crystal; space group; system; functional; remark; result
intermetallic TiCuFeAl; F-43m; -; DFT-r2SCAN; -; compression modulus 174 GPa
Ru6BSi2; P-62m; -; AM05; doubtful: it includes the strain energy of another functional's geometry; formation energy from the elements -0.30 eV/atom
cadmium mercury zinc telluride CdHg3Zn3Te7; R3m; +2.4% equibiaxial strain in (0001), other strain components zero; BLYP+D3(BJ); -; computed VBM–CBM gap 0.00 eV
cesium copper fluoride CsCuF6; R-3; +1.5% equibiaxial strain in (10-10), other strain components zero; DFT-HSE06; -; "computed minimum direct energy gap 2.950 eV; strain energy Es 0.675 meV/atom; mean in-plane stress σ∥ (positive = tensile) 0.406 GPa"
uranium platinum carbide U2PtC2; I4/mmm; -; DFT-HSE06; doubtful; cell volume per atom 16.3 A^3/atom
Bi2RuFeO6; P4/mmm; -; DFT-r2SCAN; -; "density of electronic states g(E) within roughly 0.2 eV on either side of the Fermi level 0.232 states/eV per atom; spin polarization ratio near the Fermi energy -70.37 %; largest local magnetic moment (spin contribution) 4.002 μB"
intermetallic NiCo6Ag; P4/mmm; -; EAM (force field); -; cell volume per atom 12.0 A^3/atom
intermetallic In2CoAu3Sn3; P3m1; fixed In2AgAu3Sn3 cell; DFT-HSE06; -; magnetic moment per atom 0.26 μB per atom